Crystal & Space group & Method & Remark & Result & measured \\
\hline
SrCaPBr & #123 & WC & - & second-order elastic constant C44 20.41 GPa & - \\
CoAgCu2 intermetallic & #160 & SevenNet-l3i5 (machine-learned potential) & - & second-order elastic constant C44 31.50 GPa; Poisson's ratio from the Hill-averaged bulk and shear moduli 0.362; polycrystalline longitudinal sound velocity 4.611 km s⁻¹; transverse sound velocity vt of the polycrystalline aggregate 2.144 km s⁻¹; elastic-constant Debye temperature TD 302.9 K & - \\
TiMoN2 & P-3m1 & PET-OMat-S (machine-learned potential) & - & second-order elastic constant C44 210.7 GPa; Poisson's ratio from the Hill-averaged bulk and shear moduli 0.247; polycrystalline longitudinal sound velocity 8.678 km s⁻¹; transverse sound velocity vt of the polycrystalline aggregate 5.032 km s⁻¹; elastic-constant Debye temperature TD 773.9 K & - \\
manganese hafnium oxide (MnHfO3) & #161 & MACE-MPA-0 (machine-learned potential) & not the ground state & second-order elastic constant C44 71.29 GPa; maximum zone-centre vibrational frequency of the computational cell 713.2 cm^-1; Poisson's ratio from the Hill-averaged bulk and shear moduli 0.321; polycrystalline longitudinal sound velocity 5.989 km s⁻¹; transverse sound velocity vt of the polycrystalline aggregate 3.078 km s⁻¹; elastic-constant Debye temperature TD 439.6 K & - \\
copper thiogallate (CuGaS2) & #194 & MACE-MPA-0 (machine-learned potential) & - & second-order elastic constant C44 7.68 GPa; Poisson's ratio from the Hill-averaged bulk and shear moduli 0.364 & - \\
lanthanum ruthenium aluminum oxide (La2RuAlO6) & #123 & MACE-MPA-0 (machine-learned potential) & - & second-order elastic constant C44 56.37 GPa; Poisson's ratio from the Hill-averaged bulk and shear moduli 0.342; polycrystalline longitudinal sound velocity 6.422 km s⁻¹; transverse sound velocity vt of the polycrystalline aggregate 3.147 km s⁻¹; elastic-constant Debye temperature TD 461.2 K & - \\
LaTiO2Se & #123 & MACE-MPA-0 (machine-learned potential) & - & second-order elastic constant C44 7.02 GPa; Poisson's ratio from the Hill-averaged bulk and shear moduli 0.370 & - \\
scandium orthoaluminate (ScAlO3) & #155 & MACE-MPA-0 (machine-learned potential) & - & second-order elastic constant C44 88.81 GPa; Poisson's ratio from the Hill-averaged bulk and shear moduli 0.281; polycrystalline longitudinal sound velocity 9.113 km s⁻¹; transverse sound velocity vt of the polycrystalline aggregate 5.029 km s⁻¹; elastic-constant Debye temperature TD 766.2 K & ScAlO3 (Pnma): longitudinal speed of sound 9.25 km/s (polycrystal, bulk density 4.15 g/cm3); ScAlO3 (perovskite, Pnma): transverse speed of sound 5.72 km/s (isotropic aggregate value) \\
Cd5S2SeTe2 & #119 & Stillinger-Weber (force field) & - & second-order elastic constant C44 32.26 GPa; Poisson's ratio from the Hill-averaged bulk and shear moduli 0.271; polycrystalline longitudinal sound velocity 3.936 km s⁻¹; transverse sound velocity vt of the polycrystalline aggregate 2.207 km s⁻¹; elastic-constant Debye temperature TD 238.5 K & - \\
barium aluminum zirconium oxide (BaAl2ZrO6) & #123 & MACE-MPA-0 (machine-learned potential) & - & second-order elastic constant C44 125.8 GPa & - \\
rock-salt NbC & Fm-3m & DFT-PBE & - & second-order elastic constant C44 165.6 GPa & C44 150 GPa (rock salt, single crystal) \\
CdZn2O3 & P3m1 & DFT-PBE & - & second-order elastic constant C44 22.74 GPa; Poisson's ratio from the Hill-averaged bulk and shear moduli 0.378; polycrystalline longitudinal sound velocity 5.074 km s⁻¹; transverse sound velocity vt of the polycrystalline aggregate 2.245 km s⁻¹; elastic-constant Debye temperature TD 314.4 K & - \\
Mn2CuAgIn8 intermetallic & #89 & MACE-MPA-0 (machine-learned potential) & - & second-order elastic constant C44 19.84 GPa; Poisson's ratio from the Hill-averaged bulk and shear moduli 0.333; polycrystalline longitudinal sound velocity 3.209 km s⁻¹; transverse sound velocity vt of the polycrystalline aggregate 1.608 km s⁻¹; elastic-constant Debye temperature TD 193.1 K & - \\
Cd2HgSTe2 & #156 & DFT-PBEsol & - & second-order elastic constant C44 12.31 GPa; Poisson's ratio from the Hill-averaged bulk and shear moduli 0.360; polycrystalline longitudinal sound velocity 3.190 km s⁻¹; transverse sound velocity vt of the polycrystalline aggregate 1.492 km s⁻¹; elastic-constant Debye temperature TD 159.4 K & - \\
Pd & Fm-3m & DFT-PBEsol & - & second-order elastic constant C44 77.98 GPa; transverse sound velocity vt of the polycrystalline aggregate 2.101 km s⁻¹; elastic-constant Debye temperature TD 289.0 K & C44 71.37 GPa (single crystal, 293 K, ultrasonic), transverse speed of sound 1900 m/s (fcc), Debye temperature 274 K (bulk value) \\
Cd2ZnSe3 & I-4m2 & Stillinger-Weber (force field) & - & second-order elastic constant C44 32.02 GPa; Poisson's ratio from the Hill-averaged bulk and shear moduli 0.278; polycrystalline longitudinal sound velocity 4.159 km s⁻¹; transverse sound velocity vt of the polycrystalline aggregate 2.306 km s⁻¹; elastic-constant Debye temperature TD 258.4 K & - \\